Calculated properties

1. MgRh<sub>3</sub>B<sub>2</sub> in P6/mmm: DFT (r2SCAN) shear modulus 104 GPa, Young's modulus 270 GPa, Poisson ratio 0.29, density 7.86 g/cm³, hydrostatic bulk modulus 217 GPa, universal anisotropy index 0.29
2. MnS<sub>3</sub>O<sub>9</sub> in Cc: r2SCAN+U energy above hull 35 meV/atom, density 2.57 g/cm³
3. NaZr2AsTe2 in R-3m: r2SCAN+rVV10 colour CIELAB (L*) 64, colour CIELAB (a*) 1, colour CIELAB (b*) 0.00, colour CIELAB (C*) 1
4. ScTi<sub>2</sub>W in P4/mmm: DFT (r2SCAN) plasma frequency 3.75 eV, rms Fermi velocity 3.41 ×10⁵ m/s, resistivity times mean free path 12.2 ×10⁻¹⁶ Ω m², lowest plasma frequency 3.25 eV, highest plasma frequency 3.98 eV, resistivity times mean free path along best axis 10.7 ×10⁻¹⁶ Ω m²
5. Rb<sub>4</sub>OsO<sub>4</sub> in C2/m: DFT (r2SCAN) electron mass (at 5° from a) 8.3 m_e, electron mass (along b) 9.3 m_e, electron mass (at 5° from the normal to the ab plane) 39 m_e
6. SrAgCrSe<sub>3</sub> in P2<sub>1</sub>/m: DFT (r2SCAN) electrons per atom (filled shells, Ag 4d) 9.8, band centre from the valence band top (filled shells, Ag 4d) -4.39 eV, electrons per atom (filled shells, Cr 3d) 4.7, band centre from the valence band top (filled shells, Cr 3d) -2.62 eV, electrons per atom (filled shells, Se 4p) 4.9, band centre from the valence band top (filled shells, Se 4p) -3.02 eV
7. Y2InSn in Amm2: DFT (r2SCAN) states at the Fermi level 0.67 per eV per atom
8. NaTl<sub>2</sub>SbCl<sub>6</sub> in P2<sub>1</sub>/c: r2SCAN+rVV10 nearest neighbours (Sb–Cl) 2.65 Å, nearest neighbours (Na–Cl) 2.73 Å, nearest neighbours (Tl–Cl) 3.17 Å